[DFT (r2SCAN)] fluorinated monoclinic ZrO2(-111), with 18.0 F per nm², recoil ejection of F from the surface, kick 25° from the outward normal at a random open azimuth to the F atom, which has 1 F-Zr bond to the surface and is outermost, 1.33 nm² cell at 0 K: d(F–Zr) for the bond to the surface before the kick = 1.90 angstrom, pre-recoil Bader charge QB of the F that receives the kick = -0.64 e, mean partial charge from Bader analysis on the zirconium attached to it before momentum transfer = 2.77 e